- monoclinic HfO2 (P2_1/c), Ti-for-Hf substitution neighboring a F-for-O substitution (Ti_Hf–F_O), charge -1, spin 1, on the O site with 3 Hf at a mean 2.08 Å, about C1 symmetry, nucleus: O with 3 Hf at 2.10 to 2.19 Å and 1 Ti at 2.23 Å, 2.23 Å from the atom with the most spin: r²SCAN on HSE06 geometries (remark: in a test radical the isotropic part was over 25% off the all-electron value) isotropic ¹⁷O hyperfine coupling a -0.31 MHz, axial ¹⁷O hyperfine coupling b (A∥ = a + 2b) -1.14 MHz
- theta-Al2O3, missing Al atom neighboring a N-for-O substitution (V_Al–N_O), charge +1, spin 1/2, on the Al site with 4 O at a mean 1.77 Å and the O site with 3 Al at a mean 1.83 Å, about C1 symmetry, nucleus: O with 3 Al at 1.76 to 1.89 Å, 2.48 Å from the atom with the most spin: HSE isotropic ¹⁷O hyperfine coupling a -4.96 MHz, axial ¹⁷O hyperfine coupling b (A∥ = a + 2b) -2.00 MHz, quadrupole coupling eQVzz/h of ¹⁷O 2.96 MHz, field-gradient asymmetry η 0.25, net spin on the atom (in its Voronoi cell) 0.009 electrons, net s spin on the atom (in its PAW sphere) 0.001 electrons